Computed values

Within SevenNet-0 (machine-learned potential), AgCo4Ru5 in P4/mmm, #123 (-2% uniaxial strain along [100]) is found to have a volume of 13 Å³/atom.